Simulation summary

Al(C2H5)2Cl adsorbed on Al/Cu-terminated η2-CuAl(001) (axes b < c < a)
functional: rev-vdW-DF2
shortest Al–Cu bond length between adsorbate and surface: 2.38 Å
minimum Al(ads)-Al(surf) bond distance: 2.68 Å
shortest C–Al bond length between adsorbate and surface: 2.24 Å
shortest Cl–Al bond length between adsorbate and surface: 2.38 Å
d_max(Al-C) within the adsorbate: 2.16 Å
C-C bond length of the adsorbed species: 1.54 Å

Al(hfac) adsorbed on Al-terminated θ-CuAl2(001) precovered with 8.2 F per nm², 1.83 nm² cell, hfac: hexafluoroacetylacetonate
functional: rev-vdW-DF2
remark: the surface itself rearranges; may include a further rebuilding of the surface
shortest Al–Cu bond length between adsorbate and surface: 2.56 Å
minimum Al(ads)-Al(surf) bond distance: 2.84 Å
shortest O–Al bond length between adsorbate and surface: 1.92 Å
d_max(Al-O) within the adsorbate: 1.91 Å
d_max(O-C) within the adsorbate: 1.38 Å
longest C–C bond in the adsorbed species: 1.51 Å